DFT results

| formula | space group | method | result |
|---|---|---|---|
| HfMoB2 | No. 38 | r²SCAN | resistivity ρ at 300 K 16.3 uOhm cm |
| Be2TiN2 | No. 164 | r²SCAN | atomic volume 7.6 Å³/atom |
| RbAg2VS4 | No. 121 | HSE | calculated smallest direct gap 0.57 eV |
| Zn2GeO4 | I-42m | r²SCAN | ε_∞ 3.35; lowest zone-centre optical mode frequency 139 cm⁻¹; highest zone-centre vibrational frequency including the LO shift 804 cm⁻¹; mean polar phonon frequency 264 cm⁻¹ |